Computed values

- Hg₅SeTe₅Zn [P1], neutral Zn antisite on the Hg site (site 3 of 5), 36-atom supercell, elemental reference states: optB88-vdW (remark: doubtful: it includes the strain energy of another functional's geometry) formation energy E_f -0.5 eV
- intermetallic ZrNbW₄ [F4̄3m], neutral vacant W site, 24-atom supercell, elemental reference states: HSE (remark: doubtful: it includes the strain energy of another functional's geometry) formation energy E_f 4.0 eV
- Cd₂Li₂PSb [R3m], neutral Li antisite on the Cd site (next to 6 Li, 3 P and 1 Sb), 24-atom supercell, elemental reference states: MS1 (remark: doubtful: it includes the strain energy of another functional's geometry) formation energy E_f -0.8 eV
- strontium cobalt copper phosphide Sr₂CoCuP₂ [P6̄m2], neutral P antisite on the Cu site, 24-atom supercell, elemental reference states: r2SCAN+rVV10 formation energy E_f 0.4 eV
- Si9C [I-4], neutral F interstitial, 30-atom cell, Si-rich: GGA-PBEsol formation energy E_f -1.6 eV
- intermetallic Zr₄RuRh [P4/mmm], neutral vacant Rh site, 24-atom supercell, elemental reference states: MS1 (remark: doubtful: it includes the strain energy of another functional's geometry) formation energy E_f 2.3 eV
- magnesium mercury telluride Mg₂Hg₅Te₇ [Cm], neutral vacant Mg site (site 2 of 2), 42-atom supercell, elemental reference states: DFT-LDA (remark: doubtful) formation energy E_f 3.3 eV
- intermetallic Pt₆PdNi₈ [C2/m], neutral vacant Ni site (site 1 of 3), 30-atom supercell, elemental reference states: PET-OMat-S (machine-learned potential) formation energy E_f 1.2 eV
- YAu4Sn [P4/mmm], neutral Sn vacancy, 24-atom cell, from the pure elements: PET-OMat-S (machine-learned potential) formation energy E_f 1.2 eV
- intermetallic La₅ZnPb₃ [P6₃/mcm], neutral Pb antisite on the Zn site, 36-atom supercell, elemental reference states: SG4 (remark: doubtful: it includes the strain energy of another functional's geometry) formation energy E_f -0.8 eV
- RuPtZnAl [F-43m], neutral Al-on-Ru antisite, 32-atom cell, from the pure elements: BEEF-vdW (remark: doubtful: it includes the strain energy of another functional's geometry) formation energy E_f 0.7 eV
- mercury zinc telluride Hg₃Zn₅Te₈ [Cm], neutral vacant Hg site (site 2 of 2), 32-atom supercell, elemental reference states: PET-OMat-S+D3(BJ) (machine-learned potential) formation energy E_f 1.1 eV
- Al₂As₅B₂In [P1], neutral vacant B site (site 2 of 2), 30-atom supercell, elemental reference states: HSE (remark: doubtful: it includes the strain energy of another functional's geometry) formation energy E_f 1.0 eV
- Ti5WMn4 [P4/mmm], neutral Ti vacancy (8-fold site), 40-atom cell, from the pure elements: r²SCAN (remark: doubtful: the cells may be in different spin or electronic states, so their differences needn't come from the stated change) formation energy E_f 1.2 eV
- Nb2Mo3S7Se3, neutral S vacancy (site 6 of 7) in a sheet, 30-atom cell, from the pure elements: DFT-LDA (remark: doubtful: it includes the strain energy of another functional's geometry) formation energy E_f 3.5 eV
- indium gallium aluminum nitride In₄GaAlN₆ [P3], neutral vacant N site (next to 1 Al and 3 In), 36-atom supercell, elemental reference states: MACE-MPA-0 (machine-learned potential) formation energy E_f 1.6 eV